With PBEsol, we obtain for Co6Pd (#12) ((001) biaxial strain, ε = +2.4%) a lattice constant a of 8.101 Å, a b-axis length of 3.618 Å, a lattice parameter c of 5.439 Å, a theoretical density of 9.654 g cm⁻³, a mean nearest-neighbour distance of 2.408 Å and a minimum first-shell coordination distance d_min of Pd of 2.529 Å.
With rev-vdW-DF2, we obtain for SnGeO2 (Cmc21) a lattice constant a of 4.700 Å, a b-axis length of 4.900 Å, a lattice parameter c of 11.47 Å, a theoretical density of 5.616 g cm⁻³ and a mean nearest-neighbour distance of 1.985 Å.
Calculations on WMoSe3Te (P3m1) with rev-vdW-DF2 yield a lattice constant a of 3.358 Å, a lattice parameter c of 13.33 Å, a theoretical density of 8.215 g cm⁻³ and a mean nearest-neighbour distance of 2.578 Å.
With r2SCAN, we obtain for Sr2MgGe2O7 (P-421m) (+1% uniaxial strain along [001]) a lattice constant a of 8.161 Å, a lattice parameter c of 5.378 Å, a theoretical density of 4.235 g cm⁻³, a mean nearest-neighbour distance of 1.904 Å, a minimum first-shell coordination distance d_min of O of 1.733 Å and a distance from O to its farthest first-shell neighbor of 1.937 Å.
With PBE+U, we obtain for Eu2Cu3P2As2 (#72) a lattice constant a of 9.867 Å, a b-axis length of 12.02 Å and a lattice parameter c of 5.920 Å.
With PBE, we obtain for MnCo7 (#35) a lattice constant a of 4.967 Å, a b-axis length of 8.204 Å, a lattice parameter c of 4.340 Å, a theoretical density of 8.778 g cm⁻³, a mean nearest-neighbour distance of 2.465 Å and a minimum first-shell coordination distance d_min of Mn of 2.483 Å.
Calculations on Au (Fm-3m) with PBEsol yield a lattice constant a of 4.080 Å, a theoretical density of 19.27 g cm⁻³, a mean nearest-neighbour distance of 2.885 Å and a min. NN distance for Au of 2.885 Å. In experiments on it, a = 4.079 Å (fcc, 298 K, X-ray diffraction) and the density is 19.32 g/cm³ (cast).
With PBE, we obtain for ordered SnS0.8Se0.2 (#71) ((001) biaxial strain, ε = +2%) a lattice constant a of 4.247 Å, a b-axis length of 6.016 Å, a lattice parameter c of 20.52 Å, a theoretical density of 5.072 g cm⁻³, a mean nearest-neighbour distance of 2.937 Å and a minimum first-shell coordination distance d_min of Se of 3.008 Å.